DFT results

monoclinic InMg4SbTe4 in P21, no. 4 by hybrid DFT (HSE06) => calculated minimum direct band gap 2.32 eV, D_calc 4.10 g cm⁻³
monoclinic InCdAgSe3 in Cm, no. 8 by hybrid DFT (HSE06) => calculated minimum direct band gap 0.74 eV, calculated energy gap including spin-orbit interaction 0.71 eV
trigonal V2MgRb2Cs4PoO8 in P-3m1, no. 164 by DFT (r2SCAN) => B_0 25 GPa
GaGe2P in R3m by hybrid DFT (HSE06) => volume 21.7 Å3/atom